| compound | theory | remark | result |
|---|---|---|---|
| reaction Zr(CH3O)(MeCp)(CH3)* → Zr(CH3O)(MeCp)* + CH3* on Al-terminated D023-ZrAl3(110) | rev-vdW-DF2 | - | transition-state Zr–C bond length for the bond being broken 3.07 Å; magnitude of the TS imaginary frequency with the slab atoms held fixed 47 cm⁻¹; Bader charge on the adsorbate in the transition state (net) -0.61 e; ZPE difference between transition state and initial state -0.01 eV |
| SiF3N(CH3)2* → SiF2N(CH3)2* + F* elementary reaction on Si-terminated ZrSi2 ((021) facet, axes c < a < b) | rev-vdW-DF2 | this method missed its lab check | E_TS − E_IS, with the adsorbed reactant as initial state 0.42 eV; transition-state energy relative to the gas-phase reactant -0.09 eV |